compound & symmetry & case & functional & remark & result \\
\hline
h-BN & P63/mmc & +1% biaxial strain in the (0001) plane, other dimensions held & non-SCC DFTB+LJ (tight binding) & doubtful & direction-averaged hole mass m$_{h}$ (harmonic mean) 0.990 m₀ \\
LiPO$_{2}$ & P4mm, No. 99 & - & DFT-LDA & - & direction-averaged hole mass m$_{h}$ (harmonic mean) 0.849 m₀ \\
In$_{3}$Al$_{5}$P$_{8}$ & Cm, No. 8 & - & BLYP+D3 & - & direction-averaged hole mass m$_{h}$ (harmonic mean) 0.310 m₀ \\
MgS & Fm$\bar{3}$m, No. 225 & in the unit cell of MgSe & GLLB-SC & - & direction-averaged hole mass m$_{h}$ (harmonic mean) 0.603 m₀ \\
GaYBN3 & P3m1 & - & r2SCAN meta-GGA & - & direction-averaged hole mass m$_{h}$ (harmonic mean) 0.634 m₀ \\
SiO2 & P6322 & - & revPBE & doubtful & direction-averaged hole mass m$_{h}$ (harmonic mean) 1.623 m₀ \\
Ga$_{2}$AlAs$_{3}$ & Imm2, No. 44 & -2% equibiaxial strain in (001) & revPBE & - & direction-averaged hole mass m$_{h}$ (harmonic mean) 0.152 m₀ \\
Hf$_{4}$S$_{7}$Se & P3m1, No. 156 & -1.5% equibiaxial strain in (0001) & r²SCAN+rVV10 & - & direction-averaged hole mass m$_{h}$ (harmonic mean) 0.346 m₀; strain energy E$_{s}$ 6.014 meV per atom; mean in-plane normal stress in the tension-positive convention -2.780 GPa \\
LiAuI$_{4}$ & P2$_{1}$/c, No. 14 & - & PBE+D3(BJ) & - & direction-averaged hole mass m$_{h}$ (harmonic mean) 0.993 m₀ \\
GeSiO4 & Cmmm & +1.6% uniaxial strain along [100], other dimensions held & GLLB-SC & - & direction-averaged hole mass m$_{h}$ (harmonic mean) 1.633 m₀ \\
Hg$_{2}$ClI & I4mm, No. 107 & - & DFT-LDA & - & direction-averaged hole mass m$_{h}$ (harmonic mean) 0.529 m₀; isotropic shear modulus μ (Hill approximation) 8.48 GPa; aggregate Young's modulus Y (VRH) 23.12 GPa; elastic stiffness c11 26.41 GPa; elastic stiffness c12 23.02 GPa \\
HAlO$_{2}$ & - & atomically thin sheet, +1.2% in-plane uniaxial strain perpendicular to the shortest lattice vector & DFT (PBE) & doubtful: the differences between the cells may be largely numerical noise or rounding & direction-averaged hole mass m$_{h}$ (harmonic mean) 0.765 m₀ \\